[r2SCAN+rVV10] As₂PoTe₂ (Pnma, orthorhombic) (remark: the crystal is unstable): −ΔE_rxn for O₂ uptake = 4.56 eV per molecule
[PBE] ZrTaS₃ (P3̄1m, trigonal): density ρ = 6.01 g/cm³, formation energy ΔE_cp relative to the most competing phases = 82 meV atom⁻¹, energy of cohesion = 5.97 eV per atom, DOS at E_F = 0.60 per eV per atom